DFT results

Compound & Symmetry & Case & Theory & Remark & Result & experiment \\
\hline
SiO2(101) (α-cristobalite, 4.9 NH2 nm⁻²) & - & O atom (in C4H10AlO; bonded to C and Al; accepting an H bond from N) of the adsorbed product of the step N-H* + AlMe2(OiPr) → N-AlMe(OiPr)* + CH4, coverage 0.61 × 10¹⁴ cm⁻² & r2SCAN ΔSCF on r2SCAN+rVV10 geometries & not checked against measurements; one of several forms of this termination; the surface is metastable, as it has a lower form; the product may have lower forms & O 1s core-level shift (CLS) referenced to the O with bonded neighbors C and Al in the free Me2Al(OiPr) molecule -1.74 eV; initial-state part of the O 1s shift (relative to O bonded to C and Al in gaseous AlMe2(OiPr)) -1.09 eV; final-state (screening) part of the O 1s shift (relative to O bonded to C and Al in gaseous AlMe2(OiPr)) -0.65 eV & - \\
gas-phase abstraction Ti(CH3)2Cp2 + NH2 → Ti(CH2)(CH3)Cp2 + NH3 & - & - & PBE0-D3(BJ)//ωB97X-D3(BJ) & the same calculation in ωB97M-V missed its lab check on transition metals' reaction enthalpies & enthalpy of reaction at 298 K -44.7 kJ/mol & - \\
the reaction Ir(CH2CHCH2)3* → Ir(CH2CHCH2)2* + CH2CHCH2* on Ir(211) precovered with 7.7 O per nm² & - & 1.82 nm² cell & rev-vdW-DF2 & this method missed its lab check on clean surfaces' barriers; it binds differently on the clean surface & transition-state destabilization relative to the clean surface, both energies referenced to the gas (positive = less stable) 3.96 eV & - \\
amorphous In-Ga-Zn-O (In:Ga:Zn = 4:2:3) & - & In atom (neighbours O at 2.02, 2.06, 2.14, 2.15 and 2.25 Å; nearest metal In at 3.26 Å; 4.81 Å from the defect) at an O vacancy with one H 3.5 Å away (charge 0; as H on metal; the missing O was bonded to 1 In, 1 Ga and 2 Zn; the metals nearest to the vacant site are In at 1.7 Å, In at 2.2 Å, In at 2.3 Å, Zn at 2.9 Å and Ga at 3.4 Å) & HSE06 on r2SCAN geometries & not checked against measurements; a learned potential made the glass; this method's Ga and In couplings were 30 to 70% too small in two measured radicals; the isotropic part lacks core polarization; this form is never the stable one in HSE06 & A_iso(¹¹⁵In) 72.5 MHz; ¹¹⁵In HFCC (smallest-magnitude principal component) 70.2 MHz; ¹¹⁵In hyperfine coupling tensor principal component (intermediate in magnitude) 70.5 MHz; ¹¹⁵In hyperfine interaction along the principal axis of strongest coupling 76.7 MHz & - \\
BH2 on Br-precovered Mo(321) (7.2 Br/nm²) & - & slab area 1.11 × 10⁻¹⁴ cm² per cell & RPBE//rev-vdW-DF2 & the same calculation in rev-vdW-DF2 missed its lab check on clean surfaces & formation energy (reference species: BH3(g), H2(g)) -1.57 eV; adsorption energy difference from the bare surface (positive if weaker) 0.73 eV & - \\
fluorinated (-111) facet of m-HfO2 (θ_F = 18.3 nm⁻²) & - & surface Hf atom (bonded to 3 O and 4 F, and to F of the adsorbate; 2.1 Å below the adsorbate-free surface's top heavy atom) beside intact adsorbed BF3, coverage 0.76 × 10¹⁴ cm⁻² & r2SCAN ΔSCF on r2SCAN+rVV10 geometries & its lab check passed, but had no case like this; the surface is metastable, as it has a lower form; a bond of the surface opens; less sure for a transition metal in a compound & ΔEB(Hf 4f7/2) relative to the substrate line 1.11 eV; Hf 4f7/2 CLS in the initial-state approximation, relative to the substrate peak 0.79 eV; ΔBE_final(Hf 4f7/2) vs. substrate peak 0.32 eV & - \\
a single Au adatom on bare rutile TiO2(110) & - & - & PBEsol & the same calculation in r2SCAN+rVV10 missed its lab check on metal adatoms; depends on the slab's thickness & adsorption energy relative to the free atom (negative = bound) -0.820 eV & - \\
scandium atom replacing sulfur in a free-standing 2H-MoS2 monolayer & - & - & dielectric-dependent range-separated hybrid r2SCAN & - & most stable charge state for EF at midgap 0.00 e; upper limit of the stable charge-state range 1 e; most negative stable charge state -1 e & - \\
osmium (Os) & P63/mmc & As substituting for Os at the I2 intrinsic stacking fault on (0001) & r2SCAN & this method missed its lab check; the reference site may not be converged & change in fault energy per 1% of sites, estimated for a dilute random solid solution -48.0 mJ/m² & - \\
4H-SiC & P63mc & Nb on Si's site, 4H polytype, charge 0, spin 1/2, on the quasi-cubic site of Si, about C1 symmetry, nucleus: Si with 4 C at 1.86 to 1.90 Å, 3.22 Å from the atom with the most spin & HSE06 & not fully relaxed; the isotropic part lacks core polarization & ²⁹Si principal hyperfine coupling constant (smallest in magnitude) -35.2 MHz; middle principal silicon-29 HFC value by magnitude -35.3 MHz; ²⁹Si HF tensor principal value Aii (largest in magnitude) -40.2 MHz & - \\
decomposition of surface-bound CH3CH2I to surface-bound C2H5 and I on Ru(0001) with 2.9 coadsorbed CH2CHCH2 per nm² & - & slab area 1.02 × 10⁻¹⁴ cm² per cell & RPBE//rev-vdW-DF2 & the program warned about an electronic state & activation barrier for the back reaction starting from separately adsorbed products 1.43 eV; transition-state destabilization relative to the clean surface, both energies referenced to the gas (positive = less stable) 0.72 eV & - \\
HfZrO4 & P21 & Rh on Hf's site, an ordered alloy & HSE06 & - & nearest-neighbour distance dNN of Rh (neighbour: O), charge -5 2.03 Å; off-centre displacement of the Rh atom at charge -5 1.28 Å & - \\
monoclinic zirconia & P21/c & nearest-neighbor Ge_Zr–Ti_Zr pair, energetically preferred configuration in each charge state & r2SCAN & the pair may not be bound; its two charges lie on unlike sites or axes; not checked against measurements & E(2-/3-) - E_VBM 3.70 eV; pressure coefficient of the (-2/-3) transition level relative to the valence band maximum 33 meV/GPa; pressure coefficient of the depth of the (-2/-3) charge transition level below the conduction band edge -32 meV/GPa & - \\
gas-phase ligand redistribution reaction SiH(CH3)2(N(CH3)2) + SiH4 → SiH2(CH3)(N(CH3)2) + SiH3CH3 & - & - & ωB97M-V//ωB97X-D3(BJ) & - & Eckart tunneling correction factor for the highest transition state at 100 °C 1.1; Eckart tunneling correction factor for the highest transition state at 200 °C 1.1; Eckart tunneling correction factor for the highest transition state at 300 °C 1.1; Eckart tunneling correction factor for the highest transition state at 400 °C 1 & - \\
single N-for-O substitution in an amorphous oxide with cation composition In:Ga:Zn = 2:2:1 & - & at the oxygen site bound to gallium at 1.85 and 1.86 Å and to indium at 2.25 Å before defect formation & HSE06 (relaxed in HSE06) & a learned potential made the glass; not checked against measurements, and a related check on crystals missed; one site in one model & E_CBM - E(1+/0) 0.58 eV; E(1+/0) - E_VBM 1.92 eV & - \\
chlorinated α-Al2O3(0001), with 5.1 terminal Cl and 5.1 bridging OH per nm² & - & recoil ejection of Cl from the surface, outermost Cl coordinated to 1 Al of the surface, kicked straight out along the normal, lateral cell area 1.37 nm², 0 K & r2SCAN+rVV10 on r2SCAN geometries & not checked against measurements & unrelaxed removal energy of neutral Cl (all atoms fixed) 5.50 eV & - \\
metal-insulator-metal stack (amorphous HfO2, TaN(001) electrodes, O excess of 4.8 atoms/nm²) & - & Ta atom (bonded to 2 O at 2.01 to 2.02 Å and 4 N at 2.11 to 2.38 Å; bonded to the added O; in the electrode's outer plane) at interstitial O (1.9 Å into the amorphous HfO2 from the electrode's outer plane) in a stack & PBEsol ΔSCF on r2SCAN geometries & atoms' shifts narrowly missed their lab check; one small model of the interface; the stack has a lower, rebuilt form; includes a wider rearrangement of the stack & Ta 4f binding-energy shift from gaseous TaF5 (Fermi-level reference for the solid, vacuum-level reference for the gas) -11.19 eV; Ta 4f XPS chemical shift from the mean line of the electrode interior in the defect-free stack 0.20 eV; initial-state component of the Ta 4f binding-energy shift, referenced to the average peak position inside the electrode in the defect-free structure -0.01 eV; screening contribution to the Ta 4f binding-energy shift, referenced to the average inside the electrode of the defect-free stack 0.21 eV & - \\
clean wurtzite ZnO(10-10) surface & - & recoil ejection of Zn from the surface, recoil of an Zn lying 0.34 Å below the topmost atom (3 Zn-O bonds to the surface) at 50° to the outward normal, random open azimuth, 1.34 nm² supercell at 0 K & r2SCAN & - & average Zn-O bond length to the surface before the kick 1.90 Å; Bader charge on the kicked Zn atom before the kick 1.22 e; mean partial charge from Bader analysis on the oxygen attached to it before momentum transfer -1.24 e & - \\
clean (0001) surface of β-Si3N4 & - & C atom (bonded to 3 H and C; 2.3 Å above the adsorbate-free surface's top heavy atom) of intact adsorbed SiH2(NHtBu)2, coverage 0.67 × 10¹⁴ cm⁻² & PBEsol ΔSCF on r2SCAN+rVV10 geometries & not checked against measurements; the surface is metastable, as it has a lower form; partly dissociated, with a bond stretched by over 18%; at best metastable, as a reacted form is lower & core-level C 1s binding-energy shift (relative to C bonded to 3 H and C in gaseous SiH2(NHtBu)2) -0.52 eV & - \\
first transition state in the aqueous cleavage of the Si-O bond of Si(NH2)(OH)2-OSiH3 (a cluster model of silicon oxynitride) by F⁻ with NH4⁺ & - & 3 further explicit waters, etchant at 1 mol/L, its parts already together, associative path; at this point: Si-F forms & ωB97M-V/SMD//B3LYP-D4 & - & Wiberg bond index (WBI) for the Si-O bond to the departing group 0.64; IAO atomic charge at the Si centre 1.86 e; IAO atomic charge on the departing O atom -1.03 e; Si-F Wiberg bond order (forming bond) 0.20 & - \\
Si(100)-(2×1), with one NH2 and one H on each dimer, and every NH2 on the same side of the row & - & etch step (*Si)2(*SiH)Si(NH2) + H2O(g) + H2O(g) → (*Si)2Si(NH2)(OH) + *SiH2 + H2O(g) (H2O breaking the Si-Si dimer bond, with a second H2O as the proton's relay), 1.18 nm² cell & transition-state theory on RPBE//r2SCAN+rVV10 & r2SCAN+rVV10 missed its lab check on barriers; the saddle may be that of another motion & log10(k/s⁻¹) for barrier crossing from the adsorbed state at 25 °C -20.8; log10(k/s⁻¹) for barrier crossing from the adsorbed state at 250 °C -7.0 & - \\
wurtzite AlN & P63mc & C on N's site next to Si on Al's site, charge +1, spin 1/2, about Cs symmetry, nucleus: N with 4 Al at 1.88 to 1.91 Å, 3.02 Å from the atom with the most spin, mean of 2 alike & HSE06 & - & isotropic hyperfine parameter A_iso of ¹⁴N 4.80 MHz; dipolar hyperfine coupling T of ¹⁴N (A∥ = A_iso + 2T) 2.77 MHz; ¹⁴N nuclear quadrupole coupling constant 0.28 MHz; η_EFG 0.27; Voronoi spin population of the atom 0.050 electrons; s-orbital spin population in the atom's PAW sphere 0.002 electrons & - \\
bare (110) face of RuAl & - & C atom (bonded to 3 F and C; one of 2 alike) of intact adsorbed hexafluoroacetylacetone (enol), coverage 1.00 × 10¹⁴ cm⁻² & RPBE ΔSCF on r2SCAN+rVV10 geometries & not checked against measurements & core-level C 1s binding-energy shift (relative to C bonded to 3 F and C in gaseous Hhfac, a mean over 2 such atoms, after adding the adsorbate-free surface's work function) -2.64 eV & - \\
gallium arsenide (GaAs) & - & nearest-neighbor Mg_Ga–H_i pair, charge 0, atom: As with 3 Ga at 2.42 to 2.43 Å and 1 Mg at 2.48 Å, 2.5 Å from the defect & HSE06 ΔSCF on r2SCAN geometries & such values missed their lab check; one k-point can split like atoms by about 0.3 eV & As 3d XPS chemical shift relative to the defect-free host -0.39 eV & - \\
amorphous-phase GeSe2 & - & reaction Se-Se + HBr → Se-Br + H-Se of one molecule with one Se-Se bond, at one 2.34 Å bond picked for a low transition state and for a low product, with the attacked Se bonded to 1 Se and 1 Ge, and the leaving Se to 1 Se and 1 Ge at an angle of 101° to the bond & rev-vdW-DF2 on r2SCAN+rVV10 geometries & barely checked against measurements; a learned potential made the glass; other bonds change too; probably about 0.2 eV too low, to judge by coupled cluster on molecules; the highest of 2 saddles; counted from a lower form of the glass & transition-state energy relative to the gas-phase molecule and pristine glass 0.55 eV & - \\
Zn4SeS3 & P-43m & La_Zn defect, alloy with an ordered atomic arrangement & DD-RSH-CAM & - & nearest-neighbour distance dNN of La (neighbour: S), charge +1 2.69 Å; off-centre displacement of the La atom at charge +1 0.40 Å; nearest-neighbour distance dNN of La (neighbour: S), charge -1 2.67 Å; off-centre displacement of the La atom at charge -1 0.26 Å & - \\
the gas-phase reaction C6H5NH2 + SiCl(OSiH3)3 → HCl + Si(OSiH3)3(NHC6H5) & - & second reactant: a molecular model of a chloride; surface modeled: silica & transition-state theory with Eckart tunneling on ωB97M-V//ωB97X-D3(BJ) & not checked against measurements & common logarithm of the limiting high-pressure reaction probability per collision at 100 °C -13.6; common logarithm of the limiting high-pressure reaction probability per collision at 200 °C -12.4; common logarithm of the limiting high-pressure reaction probability per collision at 300 °C -11.6; common logarithm of the limiting high-pressure reaction probability per collision at 400 °C -11.0 & - \\
single Rh adatom at an A-type step on Rh(111) with 50% Bi in the edge row, at every other site & - & - & transition-state theory on r2SCAN+rVV10 with PBEsol's prefactor & this method missed its lab check on barriers; the adatom is metastable, as it's lower once it enters or rearranges the surface; the slab's magnetism may be an artefact; the added element's arrangement is assumed; the prefactor is assumed, and may be tenfold off & exchange rate per path for step descent at 25 °C 71000 s⁻¹; exchange rate per path for step descent at 100 °C 2.5e+06 s⁻¹; exchange rate per path for step descent at 250 °C 1.5e+08 s⁻¹; exchange rate per path for step descent at 400 °C 1.4e+09 s⁻¹ & - \\
GaN & P63mc & Cd on Ga's site at the threading edge (a-type) dislocation, Burgers vector 1/3⟨11-20⟩, line along [0001], glide plane (1-100), core structure: 8 ring, one defect per 10.4 Å of line & HSE06 on r2SCAN geometries & not checked against measurements & most stable charge state at the dislocation core with the Fermi level at mid-gap -1 e; ground-state charge of the defect in bulk material away from the dislocation, EF at the middle of the band gap -1 e; Fermi level above the bulk VBM at which the defect at the core changes between charge states 0 and -1 1.16 eV; (0/-1) transition level above the bulk valence band maximum for the defect in bulk material 0.40 eV & - \\
Ni2Al3 & P-3m1 & - & PBEsol on r2SCAN geometries & - & heat of formation -0.62 eV/atom & formation enthalpy = -283 kJ/mol (δ, 298 K) \\
Ta_2/NH-TiN(111) (full NH layer on the next N sites) & - & energetically lowest form found, including reactive binding to the surface & r2SCAN+rVV10 & this method missed its lab check; it reacts with the surface, and a lower structure may well be missing; an idealized termination & energy gain per atom on clustering of isolated adatoms (positive if clustering is favorable) 0.07 eV; energy per metal atom referenced to the bulk phase of the metal -0.12 eV & - \\
wurtzite CdS (P63mc) with Al on 6.25% of the Cd sites (1.2×10²¹ cm⁻³) & - & periodic array of neutral dopants, at the undoped r2SCAN+rVV10 lattice & r2SCAN & not checked against measurements & SOC-induced change in EF − E_CBM (undoped host, rigid-band approximation, same electron concentration) -0.002 eV & - \\